Q: What does DD-PBE0 on HSE06 geometries give for the (F_{O}–F_{O}) defect complex in θ-alumina (charge +1, spin 1/2, on the O site with 3 Al at a mean 1.83 Å and the O site with 3 Al at a mean 1.79 Å, about C1 symmetry, nucleus: F with 3 Al at 1.85 to 2.12 Å, part of the defect, 1.85 Å from the atom with the most spin) (remark: this charge is never the stable one)?
A: The isotropic ¹⁹F hyperfine coupling constant is 719 MHz, the anisotropic ¹⁹F hyperfine constant b (A∥ = a + 2b) is 55.2 MHz and the Voronoi spin population of the atom is 0.064 electrons.